First-principles data

Bi substituting for Te (site 5 of 6) in HfMo3Se2Te6 (P3m1) (1 in 24) was studied in rVV10, where its DOS within ~0.4 eV of EF equals 0.378 states/eV per atom.
Within GGA-PBEsol, a (110)-oriented TaNaN₂ surface (I-42d) (slab thickness = 3.8 Å) is found to have an EA of 3.01 eV.
a (101)-oriented Zn₄Pt₅Fe surface (P4/mmm) (slab thickness = 11.1 Å) was studied in BEEF-vdW, where its computed band gap Eg equals 0.00 eV.
Sb incorporated on the Si sublattice (Sb_Si) in gamma-yttrium disilicate (1-in-8 replacement) was studied in r²SCAN, where its net spin magnetic moment per cell equals 1 μ_B and its maximum local spin moment equals 0.245 μ_B.